DFT results

With r2SCAN+rVV10, we obtain for the rhombohedral Al<sub>2</sub>O<sub>3</sub>(0001)/Ru(0001) interface (remark: an idealized interface; this method failed its lab check) a clamped-ion inverse interface capacitance of -1.0 m²/F and an extra SiO₂-equivalent thickness with electronic screening only of -0.3 Å. With r2SCAN with HSE06 band edges, we obtain for the amorphous ZrO<sub>2</sub>/Nb<sub>3</sub>Mo interface (remark: a learned potential made the glass; doubtful) a p-type SBH of 3.967 eV. Calculations on the amorphous HfSiO<sub>4</sub>/crystalline MoPd interface with r2SCAN with HSE06 band edges (remark: a learned potential made the glass; doubtful) yield a p-type SBH of 4.289 eV. With HSE06 + spin-orbit coupling, we obtain for Ge/Al0.4375Ga0.5625As on GaAs(110) (remark: this method failed a lab check: barrier for electrons) a conduction band offset E<sub>c</sub>(second layer) − E<sub>c</sub>(first layer) of 0.334 eV. Calculations on the La–AlSb(110) interface with r2SCAN with HSE06 band edges (remark: this method failed a lab check: a barrier's change between two contacts on one III–V crystal; this method failed a lab check: a barrier's change between two nitrides or other such compounds on Si or Ge) yield an n-type SBH of 0.59 eV and a p-type SBH of 0.98 eV. Calculations on the amorphous ZrO<sub>2</sub>/crystalline Ni<sub>3</sub>Ir interface, with 7 O/nm² at the interface with r2SCAN with HSE06 band edges (remark: a learned potential made the glass; doubtful) yield a p-type SBH of 2.239 eV. With r2SCAN, we obtain for Si(111)/Y<sub>3</sub>Si<sub>5</sub>(0001) heterointerface with Se atoms occupying Si sites (areal density 1.3 × 10¹⁴ cm⁻²) (remark: a lone dopant may differ; an idealized interface; this method failed its lab check) a ΔE vs. main interface site (Si site, Si interior) of 1.66 eV, a relative energy ΔE (Si site, Si atomic layer 6, main interface site = 0) of 1.64 eV, a relative energy (Si site in the 3rd Si atomic layer vs. main interface site) of 1.54 eV, an energy difference ΔE for Si-site substitution in the first Si atomic layer, measured from the main interface site of 0.55 eV, a substitutional impurity energy on the silicon site in the second atomic plane of Y<sub>3</sub>Si<sub>5</sub>, referenced to the principal interface site of 0.00 eV and an energy at the Si site in bulk Y<sub>3</sub>Si<sub>5</sub> relative to the main interface site of -0.99 eV. Calculations on the Nb<sub>3</sub>Sn(110)/TeO<sub>3</sub>(01-12) interface with r2SCAN+rVV10 (remark: this method failed a lab check: work of separation) yield an interfacial work of separation of 4.08 J/m2. With r2SCAN+rVV10, we obtain for the TlInTe<sub>2</sub>(110)/rhombohedral InSe(0001) interface an interfacial work of separation of 0.22 J/m2, a minimum interfacial distance of 3.58 Å and an interface dipole of -0.09 eV. Calculations on Cu(111) on HfSiO4(101) (zircon structure) with r2SCAN+rVV10 (remark: this method failed a lab check: a work of adhesion's change between two substrates) yield an interfacial work of separation of 1.11 J/m2, a W<sub>adh</sub> (upper limit 2 × metal surface energy) of 1.11 J/m2 and a contact angle (CA) of 114 °. With r2SCAN, we obtain for amorphous SiO<sub>2</sub>/largely crystalline HfO<sub>2</sub> with a layer of Sc-Y oxide containing 75% Sc and 25% Y (remark: a learned potential made the glass) a ΔV<sub>th</sub> of -0.136 V, a thickness gain of 2.207 Å and an energy per cation with respect to the bulk crystalline oxide of 0.161 eV. Calculations on Ge(100) with a MgO(100) overlayer with r2SCAN+rVV10 with dielectric-dependent hybrid r2SCAN band edges (remark: this method missed its lab check) yield a valence band offset E<sub>v</sub>(film) − E<sub>v</sub>(substrate) of -2.84 eV and a conduction band offset E<sub>c</sub>(film) − E<sub>c</sub>(substrate) of 5.31 eV. As measured, the interface of Ge with MgO has a valence band offset of 3.68 eV (Ge's edge is the higher, MgO film on n-type Ge(001), XPS core-level) and a conduction band offset of 3.48 eV (MgO's edge is the higher, from measured valence offset and band gaps 7.83 and 0.67 eV, XPS core-level). Calculations on ZnGeP<sub>2</sub>(110) with an InSb(110) overlayer with r2SCAN+rVV10 with HSE06 band edges yield a valence band offset E<sub>v</sub>(film) − E<sub>v</sub>(substrate) of 0.46 eV and a conduction band offset E<sub>c</sub>(film) − E<sub>c</sub>(substrate) of -1.32 eV. Calculations on the TeO<sub>2</sub>/WS<sub>2</sub> vdW heterojunction with r2SCAN+rVV10 yield an E<sub>b</sub> of 16.54 meV/Å^2, an interface spacing of 3.122 Å and an interface dipole of -0.064 eV. Calculations on HfS<sub>2</sub>(0001) with a KCuO<sub>2</sub>(110) overlayer with r2SCAN+rVV10 with HSE06 band edges yield a valence band offset E<sub>v</sub>(film) − E<sub>v</sub>(substrate) of 0.33 eV and a conduction band offset E<sub>c</sub>(film) − E<sub>c</sub>(substrate) of 1.42 eV. With r2SCAN, we obtain for crystalline Nb3HfC4 on amorphous Al2O3 with 4.5 O/nm² between them (remark: a learned potential made the glass; this method failed its lab check) an effective work function of 4.134 eV. Calculations on the amorphous Al<sub>2</sub>O<sub>3</sub>/crystalline Pd<sub>3</sub>Re interface, with 2 O/nm² at the interface with r2SCAN (remark: a learned potential made the glass; this method failed its lab check) yield an effective work function of 5.280 eV. With r2SCAN+rVV10 with HSE06 band edges, we obtain for Ti-terminated CaTiO<sub>3</sub>(010) (orthorhombic perovskite structure) with an Ag(111) overlayer an n-type SBH of 0.41 eV. Calculations on interstitial fluorine impurity at the interface between Al(001) and Ge(001) (areal density 1.55 × 10¹⁴ cm⁻²) with r2SCAN (remark: another sort of site lies lower; a lone dopant may differ; an idealized interface; this method failed its lab check) yield an n-type Schottky barrier height of 0.18 eV and a φ<sub>B</sub>,p of 0.17 eV. Calculations on SrZrO3/NaTaO3 on KTaO3(001) with a dielectric-dependent hybrid + spin-orbit coupling (remark: this method failed a lab check: barrier for electrons) yield a conduction band offset E<sub>c</sub>(second layer) − E<sub>c</sub>(first layer) of -1.528 eV. Calculations on the amorphous Tb<sub>0.7</sub>Zr<sub>0.3</sub>O<sub>1.65</sub>/GaAs interface with r2SCAN with hybrid band edges (remark: a learned potential made the glass; this method failed its lab check; 4f levels left out) yield a conduction band offset E<sub>c</sub>(insulator) − E<sub>c</sub>(semiconductor) of 1.912 eV and a valence band offset E<sub>v</sub>(semiconductor) − E<sub>v</sub>(insulator) of 2.565 eV. Calculations on Fm-3m PbSe(100) on P63cm GdInO3(10-10) with r2SCAN+rVV10 with HSE06 band edges (remark: 4f levels left out) yield a valence band offset E<sub>v</sub>(film) − E<sub>v</sub>(substrate) of 2.65 eV. With r2SCAN, we obtain for the amorphous Al<sub>2</sub>O<sub>3</sub>/Nb<sub>3</sub>Al interface (remark: a learned potential made the glass; this method failed a lab check: effective work function on HfO₂) an effective work function of 3.917 eV. With r2SCAN+rVV10, we obtain for the Nb<sub>3</sub>Au(111)/Ti<sub>5</sub>Si<sub>3</sub>(0001) interface an interfacial work of separation of 4.45 J/m2, a minimum interfacial distance of 2.51 Å and a contact potential across the interface of -0.41 eV. Calculations on ScN(100) with a SrCaSi(100) overlayer with r2SCAN+rVV10 with HSE06 band edges yield a valence band offset E<sub>v</sub>(film) − E<sub>v</sub>(substrate) of 0.82 eV and a conduction band offset E<sub>c</sub>(film) − E<sub>c</sub>(substrate) of 0.74 eV. Calculations on the amorphous Al<sub>0.8</sub>Y<sub>0.2</sub>O<sub>1.5</sub>/Ge interface with r2SCAN with hybrid band edges (remark: a learned potential made the glass; this method failed its lab check) yield a conduction band offset E<sub>c</sub>(insulator) − E<sub>c</sub>(semiconductor) of 3.203 eV and a valence band offset E<sub>v</sub>(semiconductor) − E<sub>v</sub>(insulator) of 3.071 eV. Calculations on the junction between β-(Al<sub>x</sub>Ga<sub>1−x</sub>)<sub>2</sub>O<sub>3</sub> (x = 0.125) and β-AlIn<sub>x</sub>Ga<sub>1−x</sub>O<sub>3</sub> (x = 0.25) grown on β-AlIn<sub>0.25</sub>Ga<sub>0.75</sub>O<sub>3</sub>(−201) with a dielectric-dependent hybrid + spin-orbit coupling yield a conduction band offset E<sub>c</sub>(second layer) − E<sub>c</sub>(first layer) of 0.472 eV, a calculated energy gap of the first layer of 5.293 eV and a calculated energy gap of the second layer of 5.769 eV. With r2SCAN, we obtain for the Al<sub>0.25</sub>Ga<sub>0.75</sub>As/GaAs(001) heterojunction a valence band offset E<sub>v</sub>(Al<sub>0.25</sub>Ga<sub>0.75</sub>As) − E<sub>v</sub>(GaAs) of -0.13 eV and a conduction band offset E<sub>c</sub>(Al<sub>0.25</sub>Ga<sub>0.75</sub>As) − E<sub>c</sub>(GaAs) of 0.21 eV. With HSE06 with r2SCAN's spin-orbit shift, we obtain for the GaS/Mo<sub>x</sub>W<sub>1−x</sub>Se<sub>2</sub> (x = 0.25) vdW heterojunction a calculated energy gap of the bottom layer of 1.741 eV and a calculated energy gap of the top layer of 3.297 eV. Calculations on the InSe/SnSe vdW heterojunction with r2SCAN+rVV10 with HSE06 band edges (remark: this method failed a lab check: barrier for holes) yield a valence band offset E<sub>v</sub>(bottom layer) − E<sub>v</sub>(top layer) of 1.721 eV. With r2SCAN with hybrid band edges, we obtain for the amorphous Ge<sub>x</sub>Zr<sub>1−x</sub>O<sub>2</sub> (x = 0.9)/4H-SiC interface (remark: a learned potential made the glass; this method failed a lab check: barrier for electrons) a conduction band offset E<sub>c</sub>(insulator) − E<sub>c</sub>(semiconductor) of 0.234 eV. With r2SCAN+rVV10, we obtain for the ThTe(110)/HoRh(110) interface an interfacial work of separation of 2.16 J/m2, a minimum interfacial distance of 2.67 Å and a contact potential across the interface of -1.15 eV.